Relaxed structures from a DFT study of Ge on P's site at the In core of the 90° Shockley partial in InP (F-43m)

They can include metastable forms and reference structures, such as a clean host or a free molecule. Learned potentials proposed many of the starting structures, and made any amorphous part.

The defect in the dipole's cell (GeIn288P287, charge +2, net moment 1 μB), relaxed in r2SCAN:
576
Lattice="20.4103 -20.5032 0.021 22.9027 20.5032 -0.0398 0 0 16.707" pbc="T T T"
In 25.913 -13.219 0.007
P 11.42 -10.691 0.011
P 25.882 -10.668 0.005
In 21.09 -9.825 0.004
In 28.275 -9.806 0.006
P 21.13 -7.264 0.009
P 28.299 -7.254 0.009
In 16.318 -6.393 0.009
In 23.54 -6.401 0.007
In 30.698 -6.414 0.027
P 30.777 -3.851 0.011
P 37.698 -3.918 -0.005
P 16.444 -3.829 0.024
P 23.679 -3.84 0.005
In 18.898 -2.986 0.017
In 26.086 -2.958 -0.003
P 3.593 -0.446 0
P 19.267 -0.442 0.048
In 21.699 0.437 0.006
P 36.892 2.934 -0.015
P 22.048 2.982 0.003
P 15.013 3.119 -0.008
In 17.39 3.92 0.003
In 24.472 3.858 -0.006
P 31.884 6.345 0.032
P 24.59 6.412 -0.004
P 17.443 6.459 0.011
In 34.31 7.229 -0.017
In 19.838 7.292 -0.001
In 27.013 7.252 -0.002
P 12.65 9.83 -0.012
P 19.842 9.84 0.004
P 27.048 9.813 -0.011
In 15.048 10.654 0.036
In 22.238 10.695 -0.012
In 29.469 10.658 0
P 29.438 13.224 -0.028
P 22.183 13.252 -0.022
In 17.397 14.039 -0.005
In 24.586 14.097 -0.033
In 31.866 3.768 0.108
P 15.008 13.198 0.09
In 14.524 0.616 0.189
In 33.183 -3.076 0.288
P 33.938 -0.607 0.896
In 12.002 0.701 1.353
P 36.013 -0.623 1.734
In 12.652 -6.305 2.045
P 12.69 -3.712 1.997
P 30.038 -0.495 2.007
In 25.354 0.442 1.999
In 40.881 0.448 2.021
P 11.454 3.136 1.971
In 13.809 4.028 2.024
P 20.849 16.65 2.049
In 23.237 17.511 2.036
P 22.89 20.062 2.019
P 17.648 -17.508 2.077
In 20.058 -16.65 2.081
P 19.925 -14.097 2.085
P 27.112 -14.096 2.082
In 15.034 -13.275 2.09
In 22.329 -13.243 2.085
P 15.036 -10.695 2.089
P 22.289 -10.687 2.088
P 29.452 -10.666 2.09
In 31.859 -9.873 2.093
In 10.213 -9.805 2.102
In 17.461 -9.828 2.094
In 24.687 -9.825 2.091
P 17.507 -7.258 2.104
P 24.717 -7.27 2.091
P 31.842 -7.34 2.097
P 10.224 -7.221 2.087
In 19.935 -6.409 2.099
In 27.113 -6.414 2.091
P 5.199 -3.855 2.078
P 27.216 -3.858 2.081
P 20.077 -3.846 2.109
In 36.516 -3.134 2.099
In 7.621 -3.004 2.096
In 22.505 -2.975 2.09
In 29.613 -3.034 2.096
In 15.212 -2.944 2.093
P 22.904 -0.432 2.073
In 4.787 0.424 2.095
P 4.439 2.97 2.062
P 18.473 2.98 2.102
P 25.692 2.986 2.068
In 35.551 3.71 2.072
In 20.879 3.849 2.095
In 28.152 3.813 2.072
In 6.814 3.857 2.05
P 35.513 6.305 2.061
P 20.992 6.406 2.091
P 28.235 6.378 2.079
P 13.854 6.543 2.081
In 30.672 7.215 2.125
In 9.073 7.301 2.053
In 16.266 7.304 2.097
In 23.396 7.271 2.085
P 16.253 9.842 2.119
P 23.427 9.83 2.079
P 30.7 9.795 2.088
In 18.647 10.682 2.095
In 25.838 10.677 2.074
P 18.592 13.231 2.093
P 25.798 13.239 2.06
In 20.979 14.094 2.071
In 28.213 14.085 2.059
In 34.225 -6.522 2.226
P 7.239 -0.45 2.154
P 15.714 -0.421 2.212
In 18.145 0.432 2.164
P 33.036 2.879 2.247
P 34.165 -3.986 2.411
In 32.346 0.414 2.645
Ge 11.41 -0.332 3.78
P 39.59 -0.432 4.039
In 28.811 0.425 4.04
In 37.102 0.428 3.982
In 11.418 -2.932 4.122
P 3.586 -0.465 4.146
P 26.42 -0.439 4.136
In 1.173 0.434 4.136
In 8.623 0.5 4.104
P 8.011 3.005 4.134
P 36.865 2.969 4.14
P 14.874 3.067 4.138
In 39.306 3.836 4.119
In 10.342 3.962 4.098
P 10.284 6.494 4.139
P 29.461 13.245 4.146
In 24.579 14.085 4.149
P 24.446 16.642 4.128
In 19.648 17.532 4.125
P 21.261 -17.521 4.167
In 23.657 -16.661 4.167
P 16.285 -14.108 4.172
P 23.523 -14.11 4.172
In 25.914 -13.252 4.169
In 18.704 -13.249 4.171
P 11.419 -10.703 4.187
P 18.678 -10.689 4.175
P 25.861 -10.704 4.176
In 28.249 -9.854 4.177
In 13.829 -9.786 4.168
In 21.091 -9.834 4.176
P 21.133 -7.275 4.18
P 28.244 -7.318 4.181
P 13.852 -7.198 4.152
In 30.656 -6.579 4.192
In 8.978 -6.372 4.177
In 16.299 -6.374 4.188
In 23.539 -6.408 4.177
P 30.634 -4.059 4.169
P 23.673 -3.852 4.175
P 37.711 -3.891 4.2
P 8.949 -3.798 4.167
P 16.402 -3.805 4.202
In 3.948 -3.014 4.165
In 18.873 -2.975 4.19
In 26.077 -2.985 4.167
In 21.736 0.433 4.186
In 14.442 0.546 4.213
P 29.348 2.941 4.183
P 22.062 2.979 4.174
In 24.486 3.846 4.159
In 17.306 3.859 4.178
P 31.877 6.337 4.238
P 17.402 6.414 4.189
P 24.599 6.406 4.166
In 34.31 7.215 4.156
In 12.67 7.335 4.175
In 19.806 7.26 4.178
In 27.02 7.254 4.164
P 19.829 9.815 4.179
P 27.056 9.819 4.16
P 12.646 9.865 4.181
In 15.059 10.643 4.216
In 22.226 10.678 4.169
In 29.478 10.673 4.168
P 22.177 13.236 4.159
In 17.4 14.059 4.187
P 19.288 -0.436 4.253
In 31.847 3.76 4.33
P 15.03 13.177 4.267
In 32.921 -3.114 4.49
P 32.242 -0.629 5.128
P 30.162 -0.628 5.95
P 36.13 -0.497 6.126
P 7.26 -0.421 6.131
In 40.841 0.436 6.132
P 17.625 -17.516 6.25
P 12.688 -3.738 6.235
In 29.574 -3.12 6.242
In 7.625 -2.976 6.235
In 4.812 0.425 6.184
In 11.449 0.686 6.161
P 4.449 2.971 6.222
In 28.117 3.843 6.245
In 6.822 3.862 6.22
P 35.562 6.394 6.246
In 9.077 7.305 6.226
In 25.843 10.674 6.249
P 25.803 13.238 6.237
In 20.981 14.102 6.244
In 28.218 14.087 6.233
P 20.845 16.66 6.217
In 23.234 17.52 6.213
P 22.879 20.071 6.168
In 20.043 -16.661 6.251
P 19.915 -14.105 6.261
P 27.116 -14.092 6.254
In 22.321 -13.251 6.26
In 15.076 -13.23 6.261
P 15.052 -10.662 6.253
P 22.281 -10.695 6.266
P 29.455 -10.66 6.265
In 10.214 -9.81 6.277
In 17.477 -9.818 6.262
In 24.679 -9.834 6.262
In 31.856 -9.848 6.296
P 17.52 -7.256 6.26
P 24.704 -7.28 6.269
P 31.843 -7.314 6.304
P 10.22 -7.225 6.268
In 19.945 -6.408 6.266
In 27.102 -6.442 6.271
In 12.652 -6.329 6.256
P 5.209 -3.852 6.252
P 20.085 -3.851 6.264
P 27.18 -3.89 6.267
In 22.511 -2.982 6.264
In 36.51 -3.042 6.272
In 15.185 -2.916 6.289
P 22.906 -0.44 6.269
In 18.014 0.445 6.299
In 25.323 0.456 6.251
P 18.457 2.981 6.265
P 25.672 2.997 6.257
P 11.468 3.188 6.259
In 20.875 3.841 6.256
In 35.647 3.836 6.271
In 13.878 3.98 6.278
P 20.992 6.401 6.264
P 28.224 6.401 6.261
P 13.853 6.506 6.262
In 30.658 7.241 6.304
In 16.26 7.297 6.285
In 23.399 7.264 6.254
P 16.252 9.835 6.305
P 23.431 9.825 6.255
P 30.694 9.812 6.264
In 18.649 10.671 6.269
P 18.6 13.218 6.266
In 34.237 -6.511 6.371
P 15.492 -0.348 6.384
P 33.224 2.938 6.427
P 34.19 -3.97 6.486
In 33.847 0.464 6.815
P 10.588 -0.486 8.21
In 29.108 0.434 8.193
In 37.372 0.404 8.159
P 21.262 -17.524 8.333
In 23.657 -16.663 8.327
P 23.532 -14.107 8.342
In 25.915 -13.217 8.33
P 25.883 -10.667 8.347
In 13.841 -9.812 8.349
In 28.275 -9.803 8.349
P 13.882 -7.236 8.326
In 16.319 -6.393 8.347
P 37.699 -3.916 8.35
P 8.865 -3.839 8.346
P 16.446 -3.828 8.333
In 3.974 -2.988 8.342
In 11.297 -2.987 8.276
In 26.086 -2.958 8.347
P 3.652 -0.432 8.303
P 19.274 -0.44 8.339
P 26.614 -0.43 8.264
P 39.764 -0.45 8.262
In 1.189 0.428 8.295
In 8.208 0.443 8.32
In 21.705 0.439 8.33
P 36.892 2.934 8.338
P 7.967 2.999 8.32
P 22.05 2.984 8.348
P 29.384 2.972 8.311
In 24.474 3.86 8.343
In 39.307 3.85 8.312
P 24.591 6.415 8.349
P 10.26 6.512 8.327
In 34.31 7.229 8.341
P 27.05 9.817 8.343
In 22.243 10.7 8.344
P 29.44 13.23 8.329
P 22.19 13.258 8.334
In 17.398 14.042 8.35
In 24.594 14.104 8.325
P 24.468 16.665 8.303
In 19.648 17.498 8.313
P 16.289 -14.095 8.353
In 18.707 -13.239 8.351
P 11.42 -10.691 8.371
P 18.676 -10.678 8.355
In 21.089 -9.824 8.354
P 21.131 -7.264 8.359
P 28.299 -7.252 8.36
In 8.952 -6.404 8.355
In 23.54 -6.401 8.357
In 30.698 -6.414 8.381
P 30.777 -3.851 8.366
P 23.68 -3.84 8.355
In 18.9 -2.984 8.352
P 15.02 3.13 8.363
In 17.397 3.927 8.369
In 10.292 3.989 8.356
P 31.883 6.346 8.388
P 17.449 6.465 8.37
In 12.666 7.308 8.354
In 19.844 7.297 8.357
In 27.014 7.255 8.351
P 12.652 9.838 8.352
P 19.847 9.845 8.36
In 15.051 10.659 8.395
In 29.47 10.663 8.353
P 15.009 13.202 8.446
In 31.866 3.768 8.463
In 33.183 -3.076 8.642
In 14.53 0.627 8.591
P 33.936 -0.607 9.252
In 12.063 0.656 9.914
P 36.012 -0.621 10.087
P 12.751 -3.737 10.314
In 25.354 0.445 10.346
P 22.901 20.067 10.344
P 17.651 -17.507 10.426
In 20.061 -16.649 10.423
P 19.927 -14.096 10.434
P 27.095 -14.059 10.423
In 15.036 -13.275 10.444
In 22.33 -13.241 10.428
P 15.038 -10.693 10.442
P 22.289 -10.686 10.438
P 29.446 -10.642 10.442
In 17.463 -9.824 10.444
In 24.687 -9.825 10.437
P 17.506 -7.253 10.449
P 24.715 -7.269 10.443
P 10.232 -7.202 10.443
In 19.935 -6.404 10.447
In 27.11 -6.41 10.441
In 12.671 -6.327 10.394
P 27.213 -3.855 10.434
P 5.227 -3.833 10.44
In 22.505 -2.971 10.438
In 29.611 -3.032 10.449
In 15.273 -2.946 10.425
P 30.034 -0.493 10.362
P 22.902 -0.427 10.41
In 4.781 0.43 10.431
In 40.889 0.45 10.362
P 4.412 2.974 10.41
P 25.695 2.989 10.418
P 11.453 3.095 10.401
In 35.553 3.71 10.426
In 28.154 3.817 10.425
In 6.762 3.904 10.372
In 20.901 3.859 10.448
In 13.818 3.995 10.418
P 35.515 6.306 10.416
P 21.004 6.414 10.446
P 28.238 6.384 10.432
In 9.058 7.331 10.404
In 23.406 7.28 10.44
P 23.437 9.839 10.435
P 30.704 9.805 10.442
In 18.646 10.68 10.45
In 25.848 10.689 10.43
P 18.593 13.23 10.447
P 25.813 13.252 10.417
In 20.98 14.095 10.425
In 28.228 14.105 10.418
P 20.85 16.651 10.402
In 23.237 17.515 10.388
In 31.858 -9.865 10.453
In 10.215 -9.792 10.46
P 31.842 -7.334 10.453
P 20.075 -3.84 10.451
In 36.516 -3.132 10.452
In 7.65 -2.963 10.463
P 7.246 -0.408 10.507
P 15.852 -0.443 10.504
In 18.24 0.436 10.484
P 18.503 2.988 10.454
P 13.853 6.517 10.451
In 30.674 7.223 10.48
In 16.263 7.296 10.458
P 16.253 9.835 10.476
In 34.225 -6.519 10.581
P 33.036 2.879 10.601
P 34.165 -3.983 10.766
In 32.343 0.415 11
P 12.236 -0.425 12.261
In 37.107 0.429 12.333
P 39.598 -0.43 12.385
In 28.805 0.427 12.394
P 21.245 -17.52 12.518
In 23.634 -16.651 12.517
P 16.289 -14.106 12.525
P 23.513 -14.103 12.524
In 18.708 -13.246 12.523
In 25.899 -13.24 12.523
P 11.423 -10.698 12.539
P 18.678 -10.684 12.528
P 25.855 -10.693 12.53
In 13.835 -9.787 12.524
In 21.092 -9.831 12.529
In 28.24 -9.84 12.53
P 21.13 -7.27 12.533
P 28.24 -7.306 12.534
P 13.861 -7.199 12.511
In 30.654 -6.573 12.546
In 16.308 -6.375 12.541
In 23.538 -6.407 12.531
In 9.027 -6.289 12.533
P 30.633 -4.054 12.523
P 23.667 -3.847 12.529
P 9.054 -3.675 12.524
In 3.946 -3.008 12.518
In 18.89 -2.97 12.543
In 26.073 -2.983 12.521
In 11.604 -2.928 12.459
P 3.562 -0.46 12.478
P 26.411 -0.435 12.49
In 1.151 0.434 12.476
In 21.766 0.436 12.539
P 29.347 2.943 12.537
P 14.921 2.993 12.489
P 22.08 2.985 12.528
P 36.869 2.97 12.493
P 7.925 3.132 12.489
In 17.321 3.848 12.533
In 39.31 3.837 12.47
In 24.5 3.855 12.513
In 10.301 4.007 12.475
P 17.409 6.403 12.544
P 24.612 6.416 12.52
P 10.263 6.53 12.487
In 34.312 7.218 12.509
In 12.665 7.33 12.535
In 19.809 7.259 12.533
In 27.033 7.271 12.518
P 19.83 9.813 12.533
P 27.077 9.84 12.513
P 12.645 9.861 12.536
In 22.227 10.679 12.523
In 29.5 10.709 12.521
P 22.178 13.237 12.512
P 29.504 13.293 12.501
In 17.4 14.058 12.54
In 24.579 14.087 12.502
P 24.446 16.645 12.481
In 19.647 17.533 12.477
P 37.71 -3.891 12.553
P 16.422 -3.807 12.556
P 19.329 -0.434 12.603
In 14.678 0.433 12.581
In 8.278 0.622 12.612
P 31.879 6.341 12.591
In 15.057 10.64 12.571
P 15.029 13.175 12.621
In 31.847 3.763 12.683
In 32.919 -3.112 12.844
P 32.24 -0.626 13.482
In 10.96 0.65 14.127
P 30.159 -0.625 14.304
P 36.134 -0.495 14.478
In 40.837 0.436 14.485
P 22.874 20.071 14.52
P 17.622 -17.516 14.605
In 20.039 -16.659 14.61
P 19.914 -14.103 14.617
P 27.094 -14.061 14.62
In 15.079 -13.229 14.615
In 22.32 -13.249 14.619
P 15.055 -10.66 14.611
P 22.28 -10.692 14.622
P 29.447 -10.641 14.618
In 10.217 -9.798 14.626
In 17.479 -9.814 14.618
In 24.678 -9.834 14.623
In 31.853 -9.844 14.646
P 17.519 -7.251 14.622
P 24.702 -7.28 14.624
P 10.231 -7.208 14.619
In 19.945 -6.404 14.624
In 27.099 -6.439 14.629
In 12.666 -6.327 14.619
P 5.211 -3.857 14.598
P 27.177 -3.888 14.622
P 20.082 -3.844 14.629
P 12.732 -3.733 14.627
In 29.572 -3.118 14.597
In 7.629 -2.98 14.589
In 22.51 -2.978 14.623
In 36.51 -3.041 14.625
P 7.064 -0.459 14.577
P 22.901 -0.435 14.641
In 4.666 0.434 14.576
In 25.32 0.457 14.612
P 4.402 2.983 14.585
P 18.481 2.98 14.621
P 25.674 2.999 14.615
P 11.433 3.103 14.55
In 20.891 3.845 14.611
In 28.119 3.846 14.599
In 35.65 3.836 14.623
In 6.762 3.9 14.611
In 13.85 3.898 14.593
P 13.838 6.444 14.604
P 20.999 6.403 14.617
P 28.227 6.405 14.615
P 35.566 6.394 14.598
In 9.058 7.329 14.578
In 16.239 7.27 14.632
In 23.404 7.267 14.606
P 23.434 9.826 14.608
P 30.699 9.822 14.616
In 18.64 10.66 14.62
In 25.846 10.674 14.601
P 18.595 13.209 14.618
P 25.805 13.237 14.588
In 20.975 14.097 14.596
In 28.219 14.085 14.583
P 20.839 16.656 14.569
In 23.226 17.519 14.564
P 31.843 -7.31 14.656
In 34.237 -6.509 14.724
In 15.235 -2.926 14.664
In 18.096 0.439 14.676
In 30.661 7.248 14.656
P 16.243 9.814 14.656
P 34.191 -3.969 14.838
P 15.626 -0.38 14.784
P 33.226 2.939 14.779
In 33.849 0.465 15.166
P 10.525 -0.476 16.358
In 29.108 0.434 16.548
In 37.373 0.403 16.514
In 11.281 -2.952 16.631
P 26.614 -0.431 16.622
P 39.766 -0.45 16.619
In 10.27 3.983 16.629
P 21.252 -17.523 16.696
In 23.646 -16.659 16.707
P 16.289 -14.095 16.708
P 23.529 -14.104 16.706
In 18.707 -13.239 16.708
P 18.676 -10.678 16.711
In 13.84 -9.808 16.706
P 13.879 -7.231 16.694
In 8.951 -6.412 16.71
P 8.862 -3.849 16.694
In 3.962 -2.999 16.688
In 1.148 0.427 16.672
In 8.168 0.414 16.683
P 7.952 2.979 16.659
P 29.384 2.972 16.665
In 39.307 3.85 16.669
P 10.252 6.508 16.655
In 12.66 7.298 16.682
P 24.456 16.656 16.651
In 19.647 17.498 16.667
